[DFT (r2SCAN)] O-vacancy defect near the interface of an amorphous ZrO₂ film on amorphous Al₂O₃, 0.6 Å into the amorphous ZrO2 from interface 1, total charge +2, reaction: H in the O vacancy + H on a nearby anion → the vacancy + H2 (remark: one path at one site in one model; the start is hardly a minimum; the reactants have a lower arrangement; the products have a lower arrangement; only H's modes are counted, with one too many at the saddle; not checked against measurements): vibrational zero-point term in the forward activation barrier for ¹H = -0.069 eV, zero-point correction to the forward migration or reaction barrier for ²H = -0.049 eV, zero-point contribution to the barrier of the back reaction with hydrogen = -0.049 eV, zero-point vibrational energy correction to the reverse activation barrier, deuterium isotope = -0.034 eV, ZPE correction to ΔE_rxn with ordinary hydrogen (protium) = -0.020 eV, ZPE(final state) − ZPE(initial state), D isotope = -0.014 eV
[DFT (r2SCAN)] Si3≡C• adatom over a second-layer C near the polar-face nitrided SiO₂/4H-SiC interface, 0.5 Å into the amorphous SiO2 from interface 1, the Si face, (0001), of 4H-SiC against nitrided SiO2, total charge 0, reaction: C-H → bare C + H in a nearby bond (remark: one path at one site in one model; more than one step, with one saddle converged; a lower spin state wasn't relaxed; only H's modes are counted; the same calculation in HSE06 missed its lab check): vibrational zero-point term in the forward activation barrier for ¹H = -0.143 eV, zero-point correction to the forward migration or reaction barrier for ²H = -0.101 eV, zero-point contribution to the barrier of the back reaction with hydrogen = -0.102 eV, zero-point vibrational energy correction to the reverse activation barrier, deuterium isotope = -0.072 eV, ZPE correction to ΔE_rxn with ordinary hydrogen (protium) = -0.041 eV, ZPE(final state) − ZPE(initial state), D isotope = -0.029 eV